Simulation summary

formula; space group; theory; result
MgTeCl6; R-3, no. 148; an independent-particle absorption spectrum (r²SCAN+rVV10, shifted to G0W0's gap); "birefringence at 230 nm 0.317; n at 230 nm 2.67; calculated offset of the absorption edge above Eg 0.17 eV"
As8O11; P-1, no. 2; an independent-particle absorption spectrum (r²SCAN, shifted to G0W0's gap); "birefringence at 230 nm 0.083; n at 230 nm 2.20; calculated offset of the absorption edge above Eg 0.11 eV"
Ra2TiSnO6; Fm-3m; an independent-particle absorption spectrum (r²SCAN, shifted to G0W0's gap); "birefringence at 230 nm 0.000; n at 230 nm 2.81; calculated offset of the absorption edge above Eg 0.27 eV"
Mg3SnI6Cl2; P-3m1, no. 164; an independent-particle absorption spectrum (r²SCAN+rVV10, shifted to G0W0's gap); "birefringence at 230 nm 1.531; calculated offset of the absorption edge above Eg 0.23 eV"
ordered Sr0.5Ca0.5Al2Se4; P422, no. 89; an independent-particle absorption spectrum (r²SCAN, shifted to G0W0's gap); "birefringence at 230 nm 0.324; n at 230 nm 3.35; calculated offset of the absorption edge above Eg 0.20 eV"